alpha-Al2O3, C substitutional on Al, spin magnetic moments of 0 and 1 μB in charge states -1 and -2, respectively, metastable in charge state -1 | DD-r²SCAN (remark: it has rearranged away from the named sites; one charge is never the lowest (negative U)) | mass-weighted displacement ΔQ between the charge states (-1/-2): 6.32 amu^½ Å | largest displacement of an atom between the charge states (-1/-2): 0.98 Å
H interstitial defect in the vicinity of the orthorhombic Hf0.5Zr0.5O2(100)/a-Al2O3 interface, 1.4 Å inside a-Al2O3 from interface 1, coordinated by 1 O (q = +1) or by 1 Hf and 1 Zr (q = -1) | HSE06 (remark: one site in one model; its depth differs with its charge; this method missed its lab check; includes rebonding) | mass-weighted displacement ΔQ between the charge states (+1/-1): 8.5 amu^½ Å
β-Si3N4 (P6_3/m), P substitutional on Si adjacent to a P substitutional on Si, overall spin moment 0 μB when the defect charge is +2, 1 μB when it is +1 | DD-r²SCAN (remark: one charge is never the lowest (negative U); the pair isn't bound at some charges) | mass-weighted displacement ΔQ between the charge states (+2/+1): 2.45 amu^½ Å | largest displacement of an atom between the charge states (+2/+1): 0.34 Å
alpha-quartz SiO2, S substitutional on O adjacent to the Li interstitial, overall spin moment 0 μB when the defect charge is +1, 1 μB when it is 0 | HISS (remark: one charge is never the lowest (negative U); the pair isn't bound at some charges) | mass-weighted displacement ΔQ between the charge states (+1/0): 7.72 amu^½ Å | largest displacement of an atom between the charge states (+1/0): 1.02 Å